Calculated properties

Q: What does MS-B86bl give for tetragonal iron tungsten silicide Fe₅WSi₄ [P4/mmm] (remark: doubtful: it includes the strain energy of another functional's geometry)?
A: The formation energy is -0.39 eV/atom.

Task: estimate the HSE06 result for the (101) face of scheelite-type YVO₄ (9.1 Å thick).
Answer: electron affinity 2.24 eV

Q: What does rVV10 give for trigonal SiBi₄Te₇ [P3̄m1]?
A: The shear modulus (Hill average) is 21.67 GPa, the Young's modulus (Hill average) is 53.90 GPa, the elastic constant C11 is 70.71 GPa and the elastic constant C12 is 17.32 GPa.

Q: What does r²SCAN give for tetragonal gold silver antimonide Au₅AgSb [P4/mmm]?
A: The density of states within about 0.4 eV of the Fermi level is 0.350 states/eV per atom.